First-principles data

[HSE06+BSE] CFN (space group I4mm): binding energy of the lowest direct exciton = 4.089 eV, energy of the lowest bright exciton = 4.667 eV, refractive index at 589 nm with excitons = 1.534
[DFT (PBEsol)] PbTeWO6 (space group P3): elastic constant C33 = 46.14 GPa, elastic constant C44 = 29.37 GPa, Poisson's ratio (Hill average) = 0.266, longitudinal speed of sound in a polycrystal = 3.498 km/s, transverse speed of sound in a polycrystal = 1.974 km/s, elastic Debye temperature = 265.4 K